Simulation summary

[TM] CaAu2Si2(100) slab (space group I4/mmm), 10.8 Å film (remark: doubtful: it includes the strain energy of another functional's geometry): surface energy = 1.2 J/m2